Calculated properties

| formula | symmetry | functional | formation energy [eV per atom] |
|---|---|---|---|
| NaBa2TcH6 | #164 | r2SCAN meta-GGA | -0.4 |